Relaxed structures from a DFT study of an ordered monolayer of the phosphonic acid C6H7O3P (R-PO(OH)2 → RPO3H* + H*, R = phenyl, H* on a surface anion) on bare monoclinic ZrO2(-111)

They can include metastable forms, forms that only their symmetry keeps from distorting, and reference structures, such as a clean host or a free molecule. Many lattices were held, and may come from another functional. Learned potentials proposed many of the starting structures, and made any amorphous part.

A slab (12 C, 14 H, 30 O, 2 P and 12 Zr atoms), relaxed in rev-vdW-DF2 with the first 12 atoms held:
70
Lattice="6.3199 3.705 0 -5.6504 3.705 0 0 0 36" pbc="T T F"
O -3.968 3.232 1
O 5.032 4.147 1.446
O -1.214 4.237 1.537
Zr -2.443 2.347 1.899
O 2.582 4.364 1.926
O 1.8 2.027 2.142
Zr 3.832 2.599 2.155
Zr 0.589 0.353 2.428
Zr 0.657 3.833 2.431
O 0.226 5.848 2.948
O -0.562 2.257 3.149
O -3.377 3.098 3.498
O 3.773 2.976 4.14
O 1.055 3.92 4.527
O 0.244 0.325 4.755
Zr -0.101 5.787 5.069
O -1.407 4.173 5.173
Zr -0.282 2.341 5.351
Zr -3.363 3.595 5.496
O -2.213 1.732 5.638
Zr 2.823 3.842 5.777
O 1.772 1.901 6.094
O 1.664 5.687 6.31
O 4.535 2.875 6.667
O -0.221 2.934 7.429
O -2.991 3.641 7.629
O 2.472 3.801 7.903
Zr 1.474 1.792 8.234
O 0.212 0.155 8.296
Zr 2.161 5.809 8.418
Zr 4.565 3.367 8.695
O -2.188 1.627 9.065
Zr -1.344 3.567 9.102
O -2.31 5.455 9.104
O 0.256 5.195 9.177
O 0.384 2.512 9.901
H 0.508 5.085 10.145
O -3.667 3.25 10.344
H 0.744 2.423 10.805
O 4.739 3.225 10.963
O -1.285 4.396 11.245
O 1.816 4.854 11.379
H 4.441 4.641 11.501
P -3.57 2.353 11.611
H 2.267 3.457 11.624
O 2.484 2.443 11.762
P -1.626 5.785 11.759
O -2.117 1.832 11.935
H 0.172 0.777 12.153
C 0.707 0.567 13.078
C -3.944 3.295 13.088
H 0.319 4.305 13.343
C -1.19 5.837 13.505
H 2.98 3.641 13.978
C -0.209 4.98 14.021
C 0.406 1.274 14.24
H -0.365 2.046 14.211
H -2.465 2.269 14.286
C -3.249 3.027 14.279
C 3.771 2.995 14.369
C 1.099 1.005 15.421
C -3.554 3.732 15.441
C 0.082 4.993 15.385
C 4.073 3.015 15.729
H 0.849 4.322 15.782
C -0.598 5.866 16.239
H 0.864 1.564 16.332
H -2.999 3.529 16.36
H 3.535 3.696 16.395
H -0.362 5.88 17.306
